Calculations on a Ga atom (bonded to 5 O; 3.64 Å from the defect) at interstitial H (charge -1; as H on metal; nearest metals Ga at 1.6 Å, In at 2.5 Å, Ga at 2.7 Å, Ga at 2.8 Å and In at 3.5 Å) in amorphous indium-gallium oxide (1:2 In:Ga) with r2SCAN meta-GGA (remark: not checked against measurements; a learned potential made the glass; usually not the lowest form at this charge; includes a lasting rearrangement of the glass; without the cell's charged background, about 0.2 eV higher per unit of positive charge; with the core hole its sign may differ) yield an initial-state Ga 1s core-level binding energy shift relative to the Ga average in the defect-free film of -0.13 eV and a defect-induced initial-state shift in the Ga 1s binding energy of the same atom of 0.03 eV.

With r2SCAN meta-GGA, we obtain for a Ga atom (bonded to 4 O; 2.68 Å from the defect) at an O vacancy holding one H (charge +1; as H on metal; the missing O was bonded to 2 Ga and 1 Zn; nearest metals Ga at 1.8 Å, Ga at 2.7 Å, Zn at 3.0 Å, Zn at 3.5 Å and Ga at 3.6 Å) in amorphous gallium-zinc oxide (1:1 Ga:Zn) (remark: not checked against measurements; a learned potential made the glass; without the cell's charged background, about 0.2 eV higher per unit of positive charge; with the core hole its sign may differ) an initial-state Ga 1s core-level binding energy shift relative to the Ga average in the defect-free film of 0.82 eV and a defect-induced initial-state shift in the Ga 1s binding energy of the same atom of 0.57 eV.